{"formula": "GaN (gallium mononitride)", "sg": "P6₃mc", "case": "1/3[21̄1̄0](0001) slip, slip between the widely spaced atomic planes (shuffle)", "xc": "r2SCAN meta-GGA", "remark": "not checked against measurements", "unstable stacking fault energy (relaxed only along the normal) [mJ/m²]": 2556, "fraction of the slip at the energy's maximum (relaxed only along the normal)": 0.5, "greatest restoring stress (relaxed only along the normal) [GPa]": 26.26}
{"formula": "Al2O3", "sg": "R-3c", "case": "slip by 1/3[20-2-1] on (01-12), between atomic planes 1.35 Å apart", "xc": "PBEsol on r2SCAN geometries", "remark": "not checked against measurements", "unstable stacking fault energy (relaxed only along the normal) [mJ/m²]": 4259}
{"formula": "CoSi (cobalt monosilicide)", "sg": "P2₁3", "case": "slip on (001) with slip vector [010], cut between adjacent atomic planes with a spacing of 1.28 Å", "xc": "PBEsol on r2SCAN geometries", "remark": "not checked against measurements", "unstable stacking fault energy (relaxed only along the normal) [mJ/m²]": 1822}
{"formula": "SiC (carborundum)", "sg": "P6₃mc", "case": "1/3[21̄1̄0](0001) slip, slip between the widely spaced atomic planes (shuffle)", "xc": "r2SCAN meta-GGA", "remark": "not checked against measurements", "unstable stacking fault energy (relaxed only along the normal) [mJ/m²]": 4259, "fraction of the slip at the energy's maximum (relaxed only along the normal)": 0.5, "greatest restoring stress (relaxed only along the normal) [GPa]": 44.65}